DFT results

formula & symmetry & case & theory & remark & substitution energy E_sub [eV] \\
\hline
ZrNbTe4 & P-3m1 & V substituting for Nb, 1 in 4 & r²SCAN+rVV10 & - & -0.06 \\
Ca5SbP2 & Fmmm & S substituting for P, 1 in 8 & r²SCAN+SOC & doubtful: it includes the strain energy of another functional's geometry & -1.23 \\
Ta-Ir compound Ta₄Ir₅ & I4/mmm & Pd(Ir) defect (next to 6 Ir and 6 Ta), site fraction 1/15 & GGA-PBEsol & - & 0.79 \\
pyrite-type iridium(IV) oxide & - & Ge(O) defect, site fraction 1/32 & HSE06 & - & 3.58 \\
Ni₆SiSb & P4/mmm & Cu(Si) defect, site fraction 1/4 & HSE06 & - & 2.02 \\
Ti3Sn & Pm-3m & Lu substituting for Ti, 1 in 24 & BEEF-vdW & doubtful: it includes the strain energy of another functional's geometry & 0.41 \\
In₃Al₃P₅Sb & P3m1 & Ge(Al) defect (site 2 of 3), site fraction 1/12 & GGA-PBEsol & - & 1.41 \\
C15 TiCo₂ & Fd3̄m & Hf(Ti) defect, site fraction 1/8 & SG4 & - & -0.21 \\
Cu₂ZnSiSSe₃ & Cm & In(Zn) defect, site fraction 1/4 & mBEEF & doubtful: it includes the strain energy of another functional's geometry & 1.35 \\
SnGeSi₄ & P3m1 & In(Ge) defect (next to 1 Ge and 3 Si), site fraction 1/6 & PET-OMAD-S (machine-learned potential) & - & 0.52 \\
Cu2GeSe3 & P31m & Bi substituting for Ge, 1 in 6 & vdW-DF & doubtful: it includes the strain energy of another functional's geometry & -0.37 \\
Au2Zn2In & I4/mmm & Sn substituting for In, 1 in 5 & WC & doubtful: it includes the strain energy of another functional's geometry & 0.03 \\